Calculated properties

| Formula | Space group | Theory | Formation energy per atom [eV atom⁻¹] |
|---|---|---|---|
| TaNbWCu | P4mm | GGA-PBEsol | 0.05 |